DFT results

With ωB97X, we obtain for a Ga dopant on a Mg site in Mg6TiO8 (Fm-3m) (4.17% Ga substitution) a total spin moment ms of the cell of 1 μB and a maximum local spin moment of 0.429 μB. Calculations on a (100) slab of Cs2PtF4Cl2 (I4/mmm) (13.9 Å thick film) with HSE06 yield a γ_surf of 0.13 J/m². With r²SCAN, we obtain for In3Te (Pnma) (remark: doubtful) a formation energy from the elements of -0.17 eV per atom. Calculations on Ti3NbCo8Al4 (Pm-3m) with rSCAN yield an electronic density of states near the Fermi level (within about 0.4 eV) of 0.345 states/eV per atom, a near-EF spin polarization of 92.01 % and a maximum local spin moment of 0.892 μB. Calculations on a neutral Pt antisite on the Al site (next to 6 Al, 4 Cu and 2 Pt) in Pt3Cu2Al3 (P4mm) (pure-element reservoirs, 32-atom supercell) with r²SCAN yield a formation energy E_f of -1.00 eV. With PBEsol, we obtain for a neutral Ba-site vacancy in BaPt2P (I4_1/amd) (pure-element reservoirs, 32-atom supercell) a formation energy E_f of 4.37 eV. Calculations on a (010) slab of Ba2RuO2Se2 (C2/m) (8.0 Å thick film) with PBEsol yield a net magnetization of 0.29 Bohr magnetons per atom. With HSE06, we obtain for PbVO3Cl (Pnma) a volume of 17.2 Å³/atom. With PBEsol, we obtain for a (10-10) slab of LaPdIn (P-62m) (6.6 Å thick film) a work function of 2.74 eV. With vdW-DF3-opt2, we obtain for BaTiF6 (R-3m) (remark: doubtful: it includes the strain energy of another functional's geometry) a formation energy from the elements of -3.80 eV per atom. Calculations on a S dopant on a Te site (site 2 of 2) in Pd13Te3 (Fd-3m) (1 of 6 replaced) with PBEsol yield an electronic density of states near the Fermi level (within about 0.4 eV) of 0.644 states/eV per atom. With HSE12s, we obtain for Mg4Ta3TiN8 (R-3m) an electronic density of states near the Fermi level (within about 0.4 eV) of 0.219 states/eV per atom. With HSE06, we obtain for a (001) slab of Ir4Al (I4/m) (9.6 Å thick film) an electronic density of states near the Fermi level (within about 0.2 eV) of 0.520 states/eV per atom. With r²SCAN, we obtain for Ba4Y4Sb3As (Amm2) a calculated Eg of 0.00 eV. With r²SCAN, we obtain for a neutral Y vacancy (site 3 of 3) in Y8S7 (I4/mmm) (30-atom cell, S-rich) a formation energy E_f of -2.62 eV. Calculations on a 2D form of Sn2HfSiO6 (R3) (1 monolayer) with optB88-vdW yield an ionization potential of 5.56 eV.